DFT results

compound  symmetry  case  method  remark  result  measured
β-quartz GeO2  -  -  PBE  -  CBM effective mass 0.38 m_0  -
LaAl2Pb2  P-3m1  -  WC  -  calculated bandgap 0.00 eV  -
CdHgAsCl  P3m1  -  optB88-vdW  without LO-TO splitting  top zone-centre optical mode 188 cm-1  -
Na2VNO6  R32  -  PET-MAD-S 1.6 (machine-learned potential)  without LO-TO splitting  top zone-centre optical mode 1331 cm-1  -
perovskite KTaO3  -  -3% uniaxial strain along [111]  PBE  -  cell parameter a 4.012 Å; density 6.900 g cm⁻³; mean distance to the closest neighbouring atom 2.165 Å; minimum distance from O to its nearest neighbors 2.006 Å; distance from O to its farthest first-shell neighbor 2.006 Å; average Poisson strain 0.858 %  unstrained KTaO3 (Pm-3m): a = 3.989 Å (single crystal); unstrained KTaO3 (cubic, Pm-3m): density 7.015 g/cm³ (single crystal)
SrSbSe2F  P4/nmm  +2.4% biaxial strain in the (001) plane  r²SCAN+D3(BJ)  -  energy relative to the unstrained structure 8.145 meV/atom; average in-plane stress (tensile positive) 2.655 GPa  -
LiCdAsO4  I-4  -  PBE  -  CBM effective mass 0.46 m_0  -
ZrSn3S8  R-3m  -  PBEsol  -  E_form -0.66 eV atom⁻¹  -